Simulation summary

LaZnAsN (space group R3m, no. 160) was studied in r2SCAN, where its V/N equals 20.8 Å^3/atom. Within r2SCAN, V3Au2 (space group I4/mmm, no. 139) is found to have a V/N of 14.8 Å^3/atom. Nb2TaW6 (space group C2/m, no. 12) was studied in r2SCAN, where its V/N equals 16.5 Å^3/atom. Within r2SCAN, Cs2ThIBr5 (space group I4mm, no. 107) is found to have a V/N of 42.2 Å^3/atom.